LAK on r2SCAN geometries predicts that an O atom (bonded to 2 In, 1 Ga and 1 Zn; 2.90 Å from the defect) at interstitial H (charge -1; as a hydroxyl; nearest metals Ga at 2.2 Å, In at 2.5 Å, Zn at 2.6 Å, Ga at 2.7 Å and Ga at 2.8 Å) in amorphous InGaZnO4 (cooled at 3 K/ps) (remark: such values missed their lab check; a learned potential made the glass; it may ionize in a larger cell; metals trap two of the electrons, and in HSE06 such forms are almost never as stable as charge +1; includes a lasting rearrangement of the glass) has a nuclear quadrupole coupling constant C_Q of ¹⁷O of 2.35 MHz.